Simulation summary

## BaPt2As2 [I4/mmm]
DFT-LDA results
remark: doubtful: it includes the strain energy of another functional's geometry
E_form: -0.78 eV atom⁻¹

## intermetallic ScZrIn [I4mm, tetragonal]
vdW-DF2 results
remark: doubtful: it includes the strain energy of another functional's geometry
E_form: -0.16 eV atom⁻¹

## intermetallic BaMg2AgIn [I4mm, tetragonal]
HSE results
E_form: -0.27 eV atom⁻¹

## strontium indium gallium oxide (Sr2InGa3O8) [R-3m, rhombohedral]
MACE-MPA-0 (machine-learned potential) results
E_form: -2.15 eV atom⁻¹

## intermetallic MgYNiCu [F-43m, cubic]
r²SCAN+rVV10 results
E_form: -0.17 eV atom⁻¹

## tin germanide (SnGe3) [C2, monoclinic]
BEEF-vdW results
remark: doubtful: it includes the strain energy of another functional's geometry
E_form: 0.05 eV atom⁻¹

## SnGe4Si [I-4m2, tetragonal]
LAK results
remark: doubtful: it includes the strain energy of another functional's geometry
E_form: 0.09 eV atom⁻¹

## PdTl2Br4Cl2 [I4/mmm]
GGA-PBEsol results
E_form: -0.70 eV atom⁻¹

## trilead tetraoxide [P42/mbc, tetragonal]
GGA-PBEsol results
E_form: -1.06 eV atom⁻¹
experimental value: formation enthalpy -171.7 kcal/mol (red lead, 298 K)

## rubidium strontium tin telluride (Rb2SrSnTe4) [I-42m, tetragonal]
HSE results
E_form: -1.06 eV atom⁻¹

## YScO3 [Pmn21]
mBEEF results
remark: doubtful: it includes the strain energy of another functional's geometry
E_form: -3.71 eV atom⁻¹

## zirconium titanium tantalum germanide (ZrTiTaGe2) [Cmmm, orthorhombic]
BEEF-vdW results
E_form: -0.60 eV atom⁻¹

## PdGeS2Se [C2/m]
mBEEF results
remark: doubtful: it includes the strain energy of another functional's geometry
E_form: -0.41 eV atom⁻¹

## NbCr2W2 [Cm]
r²SCAN results
E_form: 0.17 eV atom⁻¹

## intermetallic Rh5Pt4 [I4/mmm, tetragonal]
HSE results
remark: doubtful: it includes the strain energy of another functional's geometry
E_form: -0.01 eV atom⁻¹

## Ba4Nb2O9 [P63/m]
SevenNet-0+D3(BJ) (machine-learned potential) results
E_form: -2.91 eV atom⁻¹